Computed values

Task: estimate the rev-vdW-DF2 result for the reaction Ru(EtCp)2* → Ru(cyclo[C(CHCH3)CHCHCHCH])(EtCp)* + H* on Ru(0001) precovered with 1.3 (EtCp) per nm² (supercell area of 1.59 nm²) (remark: this method missed its lab check on clean surfaces' barriers; any barrier to entering the layer is left out).
Answer: apparent activation energy relative to the gas-phase reactant -0.58 eV

Task: estimate the rev-vdW-DF2 result for the reaction MoO2Cl2* → MoO2Cl* + Cl* on Mo(110) precovered with 10.7 H per nm² (1.12 nm² cell) (remark: this method missed its lab check on clean surfaces' barriers).
Answer: apparent activation energy relative to the gas-phase reactant -3.51 eV and TS energy shift, covered minus clean surface, gas-referenced 0.98 eV